Calculated properties

[derived from AMSET without the carriers' screening of phonons (r²SCAN's bands fitted to HSE06's, with spin-orbit coupling), and from the phonons' Boltzmann equation (r²SCAN+rVV10)] rutile GeO2: peak p-type ZT at 900 K with the lattice thermal conductivity scaled from 300 K = 0.010
[HSE06 hybrid DFT] Ba3CdNb2O9 (P-3c1), temperature: 300: lattice thermal conductivity along the most conductive direction at 300 K from the Boltzmann transport equation with HSE06 = 1.94 W m-1 K-1, average isotopically pure lattice thermal conductivity at 300 K (BTE, HSE06) = 1.78 W m-1 K-1, four-phonon scattering rate normalized to the total rate for heat-carrying phonons at 300 K (BTE at the HSE06 level) = 20.4 %, phonon MFP at 50% of cumulative κL at 300 K from the HSE06 Boltzmann transport equation = 1.7 nm, HSE06 lattice thermal conductivity in the a direction at 300 K from the phonon BTE = 1.94 W m-1 K-1, phononic thermal conductivity κph parallel to the crystallographic b axis at 300 K from the BTE at the HSE06 level = 1.94 W m-1 K-1
[r²SCAN+rVV10] TlSr4O5 (I4/m): B0 = 96 GPa
[r²SCAN's bands fitted to HSE06's (with spin-orbit coupling)] Ca2W3O8 (Cm): input bandgap (HSE06+SOC) = 1.96 eV
[Boltzmann equation in r²SCAN+U] Nd2CoPtO6 (P2_1/c): κC/(κP + κC) at T = 300 K (r2SCAN+U phonon BTE) = 6.21 %, mean relative phonon linewidth at 300 K (BTE, r2SCAN+U) = 2.14 %
[HSE06 hybrid DFT] zinc-blende CdS (F-43m): computed minimum direct energy gap = 2.11 eV, computed fundamental gap including spin–orbit effects = 2.09 eV; vs experiment: band gap 2.4 eV (zincblende, 300 K, direct), band gap 2.42 eV (sphalerite, 298 K)
[HSE06 hybrid DFT] In2Ge2O7 (Fd-3m): computed bandgap energy = 3.1 eV; vs experiment: In2Ge2O7 (C2/m): band gap 4.43 eV
[isotropic Eliashberg theory in r²SCAN] Ca2LaRh (Pnma), spin-orbit: if heavy: Tc from the isotropic Eliashberg equations using r2SCAN with any SOC correction applied = 0.0 K